Simulation summary

orthorhombic VCaC [Cmme] by r²SCAN → E_f -0.34 eV atom⁻¹
monoclinic NpAu2AgSe6 [C2/m] by r²SCAN+rVV10 → E_f -0.42 eV atom⁻¹